missing O atom near the interface of amorphous HfO2 with amorphous In2O3, 0.6 Å into the amorphous In2O3 from interface 1, at a site bonded to 1 Hf + 2 In by HSE06 (remark: one site in one model; a metastable level; the glass itself may hold the carrier; this method missed its lab check) → trap energy ET − EV for the +1/0 transition, with respect to the a-In2O3 valence band 1.89 eV, thermodynamic transition level (+1/0), energy below the conduction band minimum of amorphous In2O3 0.14 eV, trap energy ET − EV for the +1/0 transition, with respect to the a-HfO2 valence band 2.18 eV, thermodynamic transition level (+1/0), energy below the conduction band minimum of amorphous HfO2 3.37 eV